Relaxed structures from a DFT study of PH3 adsorbed on Si-terminated Mo5Si3(110)

They can include metastable forms and reference structures, such as a clean host or a free molecule. Learned potentials proposed many of the starting structures, and made any amorphous part.

A slab (H3Mo30PSi24), relaxed in rev-vdW-DF2 with the first 21 atoms held:
58
Lattice="10.0396 0 0 -0.743 10.012 0 0 0 22.5" pbc="T T F"
Si 9.141 0.834 6
Si 7.344 2.503 6
Si 5.547 4.172 6
Si 3.75 5.84 6
Si 1.953 7.509 6
Si 0.156 9.178 6
Mo 6.842 0.161 7.01
Mo 1.4 1.508 7.01
Mo 3.248 3.498 7.01
Mo 7.846 4.845 7.01
Mo -0.346 6.835 7.01
Mo 4.251 8.183 7.01
Si 4.121 0.834 7.129
Si 0.527 4.172 7.129
Si 6.973 7.509 7.129
Mo 8.93 2.409 8.058
Mo 5.758 2.597 8.058
Mo 5.335 5.746 8.058
Mo 2.164 5.935 8.058
Mo 1.741 9.083 8.058
Mo 8.61 9.272 8.058
Si 0.774 0.833 9.377
Si 7.461 0.827 9.38
Mo 3.234 1.656 9.412
Mo 1.408 3.351 9.428
Si 3.873 4.172 9.377
Si 7.219 4.171 9.377
Mo -0.356 4.989 9.428
Mo 7.858 6.686 9.412
Si 0.28 7.508 9.377
Si 3.634 7.518 9.393
Mo 5.008 0.012 9.462
Mo 6.086 8.333 9.462
Mo 8.927 2.406 10.721
Mo 5.759 2.574 10.735
Mo 5.327 5.771 10.737
Mo 2.161 5.932 10.725
Mo 1.767 9.077 10.736
Mo 8.587 9.272 10.735
Mo 1.41 1.514 11.724
Mo 3.237 3.473 11.719
Mo 7.851 4.856 11.723
Mo -0.371 6.822 11.719
Si 4.074 0.874 11.789
Si 0.524 4.168 11.834
Si 7.015 7.465 11.788
Mo 6.865 0.186 11.875
Mo 4.227 8.156 11.911
Si 5.546 4.171 12.736
Si 0.155 9.177 12.736
Si 9.186 0.858 12.787
Si 7.364 2.55 12.787
Si 3.712 5.775 12.788
Si 1.89 7.466 12.788
H 4.254 8.181 13.783
P 5.317 9.327 13.927
H 5.239 0.025 14.855
H 6.087 8.559 14.852

A slab (H3Mo30PSi24), relaxed in rev-vdW-DF2 with the first 21 atoms held:
58
Lattice="10.0396 0 0 -0.743 10.012 0 0 0 22.5" pbc="T T F"
Si 9.141 0.834 6
Si 7.344 2.503 6
Si 5.547 4.172 6
Si 3.75 5.84 6
Si 1.953 7.509 6
Si 0.156 9.178 6
Mo 6.842 0.161 7.01
Mo 1.4 1.508 7.01
Mo 3.248 3.498 7.01
Mo 7.846 4.845 7.01
Mo -0.346 6.835 7.01
Mo 4.251 8.183 7.01
Si 4.121 0.834 7.129
Si 0.527 4.172 7.129
Si 6.973 7.509 7.129
Mo 8.93 2.409 8.058
Mo 5.758 2.597 8.058
Mo 5.335 5.746 8.058
Mo 2.164 5.935 8.058
Mo 1.741 9.083 8.058
Mo 8.61 9.272 8.058
Mo 5.007 0.015 9.444
Si 0.771 0.835 9.373
Si 7.456 0.823 9.393
Mo 3.238 1.656 9.419
Mo 1.406 3.35 9.432
Si 3.872 4.17 9.378
Si 7.221 4.169 9.375
Mo -0.358 4.987 9.433
Mo 7.855 6.69 9.426
Si 0.276 7.506 9.378
Si 3.626 7.51 9.376
Mo 6.091 8.33 9.445
Mo 8.93 2.41 10.722
Mo 5.76 2.573 10.73
Mo 5.354 5.763 10.726
Mo 2.143 5.911 10.722
Mo 1.752 9.101 10.723
Mo 8.577 9.273 10.728
Mo 1.422 1.515 11.722
Mo 3.249 3.492 11.733
Mo 7.852 4.87 11.727
Mo -0.352 6.835 11.735
Mo 4.218 8.148 11.733
Si 4.104 0.85 11.805
Si 0.524 4.168 11.845
Si 6.986 7.505 11.826
Mo 6.841 0.167 11.925
Si 5.543 4.16 12.745
Si 0.143 9.17 12.741
Si 9.193 0.858 12.77
Si 7.37 2.555 12.773
Si 3.743 5.83 12.761
Si 1.945 7.504 12.76
P 5.487 9.804 14.274
H 4.904 8.582 14.72
H 5.274 0.673 14.858
H 6.5 9.902 15.277
